Simulation summary

According to DFT (PBEsol), the neutral V_Ni defect (next to 4 Fe, 4 Ni and 4 Pt) in Ni3Pt2Fe3 (No. 47) (simulation box of 32 atoms) has a density of states within about 0.4 eV of the Fermi energy of 0.866 states/eV per atom, an electron spin polarization in an energy window around EF of -32.76 % and a largest single-site spin moment (m_max) of 3.024 μB. According to HSE06 hybrid DFT, Ga2YSb (No. 123) has a density of states within about 0.4 eV of the Fermi energy of 0.301 states/eV per atom.